single W atom adsorbed at a close-packed step of Mo(110) / r2SCAN+rVV10 (remark: the slab's magnetism may be an artefact) / step-foot site energy referenced to the terrace: -0.701 eV
a single Cu adatom at a close-packed step, with Ag in every second site of its edge, of Cu(100) / r2SCAN+rVV10 (remark: the adatom is metastable, as it's lower once it enters or rearranges the surface; the added element's arrangement is assumed) / step-foot site energy referenced to the terrace: -0.511 eV
a single Rh adatom at a B step (with a triangular microfacet), with W in every second site of its edge, of Rh(111) / RPBE (remark: the added element's arrangement is assumed) / step-foot site energy referenced to the terrace: -1.157 eV
single Ru adatom at a B step of stepped Ru(0001) (triangular microfacet, every third step-edge site being Ti) / r2SCAN+rVV10 (remark: the adatom is metastable, as it's lower once it enters or rearranges the surface; the program warned about an electronic state; functionals disagree on its spin; the slab's magnetism may be an artefact; the added element's arrangement is assumed) / step-foot site energy referenced to the terrace: -0.644 eV
single Ir adatom at a step along the close-packed direction of Ir(100) / DFT (PBEsol) / step-foot site energy referenced to the terrace: -0.482 eV